Simulation summary

[DFT-LDA] Ti2FeRe (P4/mmm): calculated band gap Eg = 0.0 eV
[EAM (force field)] AgAl3 (I4/mmm): compression modulus = 96 GPa
[SevenNet-0 (machine-learned potential)] TaCo2Al (P4/mmm): polycrystalline shear modulus in the Voigt-Reuss-Hill approximation = 36.84 GPa, VRH-averaged elastic modulus E = 103.7 GPa, elastic tensor component C11 = 222.5 GPa, elastic tensor component C12 = 157.1 GPa, elastic tensor component C13 = 170.9 GPa, elastic tensor component C33 = 240.7 GPa
[PBEsol on HSE06 bands + SOC] AlB2N3 (I-4m2): mean mobility of electrons over crystal directions at 300 K = 540.6 cm² V⁻¹ s⁻¹, electron mobility in the ab plane at 300 K = 492.6 cm² V⁻¹ s⁻¹, mobility of electrons parallel to the c axis at T = 300 K = 636.8 cm² V⁻¹ s⁻¹, average in-plane electron mobility at 300 K (strain plane) = 492.6 cm² V⁻¹ s⁻¹, 300 K electron mobility, perpendicular to the plane of strain = 636.8 cm² V⁻¹ s⁻¹, 300 K hole mobility μp, avg. over crystal directions = 80.53 cm² V⁻¹ s⁻¹